Calculated properties

| Formula | Case | Method | Closest approach of the molecule's Al to any inhibitor N atom [Å] | Height of the precursor Al atom above the topmost heavy atom of the undisturbed layer [Å] | net Bader charge of the adsorbed molecule [e] |
|---|---|---|---|---|---|
| bare W(110) | AlCl3 adsorbed on a full inhibitor layer of aniline (bound by aniline → C6H6N* + ½ H2; 2.7 per nm²), 1.48 nm² cell | r2SCAN+rVV10 | 1.93 | -0.5 | -0.02 |